Compound & Symmetry & System & Functional & Result \\
\hline
monoclinic ordered W$_{0.5}$Mo$_{0.5}$S$_2$ & C2/m & under 1.5 GPa pressure & GFN1-xTB (tight binding) & harmonic mean of the directional hole effective masses 0.759 m₀ \\
tetragonal HfNb$_2$CN$_2$ & I4mm & - & MACE-MPA-0 (machine-learned potential) & lowest ω$_{opt}$(Γ) (< 0 if imaginary) 89.43 1/cm \\
tetragonal Cs$_2$SbCl$_6$ & I4$_1$/amd & -4.5% isotropic strain within the (100) plane & DFT (PBEsol) & energy difference ΔE with respect to the unstrained lattice 10.54 meV atom⁻¹; mean in-plane stress σ$_∥$ (positive = tensile) -1.321 GPa \\
cubic Ba$_2$PbSnO$_6$ & Fm$\bar{3}$m & - & r2SCAN meta-GGA & E$_{form}$ -2.2 eV/atom \\